When Zn₃TaVO₈ [Cmc2₁] is calculated with LDA+U (remark: doubtful: it includes the strain energy of another functional's geometry), the mixing enthalpy with respect to Cmce Zn₃V₂O₈ and Cmce Zn₃Ta₂O₈ is 1.060 meV/atom.